DFT results

[r2SCAN] CuAlCl4 (C2): static dielectric constant = 4.3